At the HSE06+D3(BJ) level, iodine pentafluoride (Cmc2<sub>1</sub>, #36) shows a lowest Γ-point phonon frequency excluding acoustic modes (imaginary reported as negative) of -31.07 cm-1.
According to CHGNet 0.3.0 (machine-learned potential), In<sub>3</sub>Al<sub>3</sub>NP<sub>5</sub> (P3m1, #156) (+1.5% strain along [1-100], no Poisson relaxation) has a lowest Γ-point phonon frequency excluding acoustic modes (imaginary reported as negative) of 17.69 cm-1.
According to PET-MAD-S 1.6+D3(BJ) (machine-learned potential), HgZn<sub>2</sub>SeTe<sub>2</sub> (Imm2, #44) has a lowest Γ-point phonon frequency excluding acoustic modes (imaginary reported as negative) of 31.64 cm-1.
At the PET-OMat-S (machine-learned potential) level, InB<sub>5</sub>P<sub>4</sub>As<sub>2</sub> (P3m1, #156) shows a lowest Γ-point phonon frequency excluding acoustic modes (imaginary reported as negative) of 29.91 cm-1.
According to HISS, Li3YSc2S3Te3 (P31m) has a lowest Γ-point phonon frequency excluding acoustic modes (imaginary reported as negative) of 70.10 cm-1.
At the MEAM (force field) level, MnNi<sub>7</sub> (Fm-3m, #225) ((001) plane strained biaxially by -2.25%) shows a lowest Γ-point phonon frequency excluding acoustic modes (imaginary reported as negative) of 149.3 cm-1.
At the CHGNet 0.3.0 (machine-learned potential) level, TaW<sub>5</sub> (Cmmm, #65) shows a lowest Γ-point phonon frequency excluding acoustic modes (imaginary reported as negative) of 59.68 cm-1.
According to PET-OMat-S (machine-learned potential), Ti4Ru3In (P4/mmm) has a lowest Γ-point phonon frequency excluding acoustic modes (imaginary reported as negative) of 106.9 cm-1.